| Formula | System | Method | Remark | Energy of the segregated solute minus that of the solute on a substitutional site in bulk Al₃Sc [eV] |
|---|---|---|---|---|
| Al substituting for Sc at the Σ5 (310)[001] symmetric tilt grain boundary in L1_2-Al₃Sc | one antisite atom per 1.06 nm², at an Sc site 3.7 Å from the boundary plane | r2SCAN | not checked against measurements | -0.32 |